At the DFT (r2SCAN) level, an interstitial O2 molecule in a-InGaZnO of composition In:Ga:Zn = 1:4:1 (remark: a learned potential made the glass; not checked against measurements; it may sooner change its charge at most sites; a lower hop is often missed; one hop doesn't show how mobile it is) shows a standard deviation over sites beside voids of the lowest single-hop barrier (charge 0, O2 moves to another place) of 0.73 eV.